Computed values

Within DFT (r2SCAN), BaSrPdO3 in C2/m is found to have an E_hull of 3 meV/atom, a cohesive energy of 4.98 eV/atom and a density of 6.45 g/cm3.